We ran GGA-PBEsol on TiSiC2 (P3m1, no. 156) (P3m1 order with 25% unlike pairs) (remark: doubtful: it includes the strain energy of another functional's geometry) and found that its enthalpy of formation is -0.13 eV per atom.

When ordered Sn0.2Si0.8C (Imm2, no. 44) is calculated with MS2, the average electron effective mass is 0.29 m₀.